| crystal | space group | case | theory | result |
|---|---|---|---|---|
| rhombohedral bismuth(III) iodide | R-3 | Se incorporated on the I sublattice (Se_I), in equilibrium with the competing phases the host would decompose into | r²SCAN+rVV10 with HSE06 band edges | formation energy with Fermi level in mid gap 0.70 eV |
| C4H6O7Sr(100) slab | P21 | top layer O, then a half-occupied layer of H and H, from the bulk band edges | HSE06 | ionization potential 7.78 eV |
| IGZO | Cmcm | F incorporated on the O sublattice (F_O), 8f (0, 0.24, 0.51), growth conditions giving the lowest defect formation energy | r²SCAN with HSE06 band edges | formation energy with Fermi level in mid gap -0.87 eV |
| BaTe | P63/mmc | interstitial Te, in the growth that favours it most | r²SCAN+rVV10 with HSE06 band edges | formation energy with Fermi level in mid gap 0.38 eV |